Calculated properties

With r²SCAN-D4//ωB97X-D3(BJ), we obtain for gaseous CaI2 (name: calcium diiodide) (remark: not checked against measurements) an ionisation energy (vertical) of 8.63 eV, an adiabatic ionization energy (rearranged cation) of 8.35 eV and an EA_adiab of 1.28 eV.

Calculations on gaseous InMe(nPr) (name: methyl(propyl)indium) with B2GP-PLYP-D3(BJ)//ωB97X-D3(BJ) (remark: not checked against measurements) yield an ionisation energy (vertical) of 6.59 eV, an IE_ad of 5.62 eV, a vertical electron affinity (VEA) of 0.79 eV, an EA_adiab of 1.23 eV and a vertical detachment energy of the anion of 1.46 eV.

With CCSD(T)//ωB97X-D3(BJ), we obtain for gaseous BMe(NH3) (name: ammine(methyl)boron) (remark: not checked against measurements) an ionisation energy (vertical) of 6.36 eV and an IE_ad of 5.93 eV.

Calculations on gaseous NiOF (name: fluorooxonickel) with PBE0-D3(BJ)//ωB97X-D3(BJ) (remark: not checked against measurements; the double hybrid and the other functionals disagree) yield an ionisation energy (vertical) of 11.87 eV.

Calculations on gaseous TiCl (name: titanium monochloride) with B2GP-PLYP-D3(BJ)//ωB97X-D3(BJ) yield an ionisation energy (vertical) of 7.00 eV.

With ωB97M-V//ωB97X-D3(BJ), we obtain for gaseous IO2 (name: iodine dioxide) (remark: not checked against measurements; spin-contaminated) an ionisation energy (vertical) of 10.04 eV and an IE_ad of 10.02 eV.

Calculations on gaseous MgCpBr (name: bromo(cyclopentadienyl)magnesium) with CCSD(T)//ωB97X-D3(BJ) (remark: not checked against measurements) yield an ionisation energy (vertical) of 9.24 eV, an IE_ad of 8.83 eV, an EA_adiab of 0.38 eV and a vertical detachment energy of the anion of 1.25 eV.

With ωB97M-V//ωB97X-D3(BJ), we obtain for gaseous GeMeEt (name: ethyl(methyl)germanium) (remark: not checked against measurements) an ionisation energy (vertical) of 8.10 eV, an IE_ad of 7.69 eV, a vertical electron affinity (VEA) of 0.40 eV, an EA_adiab of 0.52 eV and a vertical detachment energy of the anion of 0.55 eV.

Calculations on gaseous SbH2Br (name: bromodihydridoantimony) with CCSD(T)//ωB97X-D3(BJ) (remark: not checked against measurements) yield an ionisation energy (vertical) of 9.68 eV, an adiabatic ionization energy (rearranged cation) of 9.14 eV, a vertical electron affinity (VEA) of 0.22 eV, an EA_adiab of 1.09 eV and a vertical detachment energy of the anion of 1.94 eV.

Calculations on gaseous WHCl (name: chlorohydridotungsten) with PBE0-D3(BJ)//ωB97X-D3(BJ) (remark: not checked against measurements) yield an ionisation energy (vertical) of 8.41 eV, an IE_ad of 8.22 eV, a vertical electron affinity (VEA) of 0.99 eV, an EA_adiab of 1.42 eV and a vertical detachment energy of the anion of 2.07 eV.

Calculations on gaseous Rh(acac)3 (name: tris(acetylacetonato)rhodium) with ωB97M-V//ωB97X-D3(BJ) (remark: not checked against measurements) yield an ionisation energy (vertical) of 7.80 eV, an IE_ad of 7.52 eV, an EA_adiab of 0.76 eV and a vertical detachment energy of the anion of 2.14 eV.

Calculations on gaseous FeBr(CO)2 (name: bromodicarbonyliron) with CCSD(T)//ωB97X-D3(BJ) (remark: not checked against measurements; a ground state's spin is unsure) yield an ionisation energy (vertical) of 8.08 eV, an IE_ad of 7.71 eV, a vertical electron affinity (VEA) of 1.60 eV and an EA_adiab of 2.27 eV.

With r²SCAN-D4//ωB97X-D3(BJ), we obtain for gaseous OsH2 (name: osmium dihydride) (remark: not checked against measurements) an ionisation energy (vertical) of 8.43 eV, an IE_ad of 8.48 eV, a vertical electron affinity (VEA) of 0.80 eV, an EA_adiab of 1.21 eV and a vertical detachment energy of the anion of 2.18 eV.

With r²SCAN-D4//ωB97X-D3(BJ), we obtain for gaseous Ru(Me-amd) (name: (N,N'-dimethylacetamidinato)ruthenium) (remark: not checked against measurements; a ground state's spin is unsure; not a one-electron transition, so may not be a spectrum's first strong band) an ionisation energy (vertical) of 6.17 eV.

Calculations on gaseous InMeCl2 (name: dichloro(methyl)indium) with CCSD(T)//ωB97X-D3(BJ) (remark: not checked against measurements) yield an ionisation energy (vertical) of 10.83 eV, an IE_ad of 9.95 eV, a vertical electron affinity (VEA) of 0.32 eV, an EA_adiab of 1.60 eV and a vertical detachment energy of the anion of 2.62 eV.

Calculations on gaseous LaBr2(NH2) (name: amidodibromolanthanum) with r²SCAN-D4//ωB97X-D3(BJ) (remark: not checked against measurements) yield an ionisation energy (vertical) of 9.07 eV, an IE_ad of 8.38 eV, a vertical electron affinity (VEA) of 1.03 eV, an EA_adiab of 1.10 eV and a vertical detachment energy of the anion of 1.18 eV.